compound; case; functional; remark; change in electrostatic potential from the bottom vacuum to the top vacuum [mV]
bilayer of ZrSSe (Se-Zr-S from the bottom) on GaSe in AbbA AbC stacking; sites lettered from the bottom, anions in capitals, strained to a common lattice; optB86b-vdW; not checked against measurements; -116.6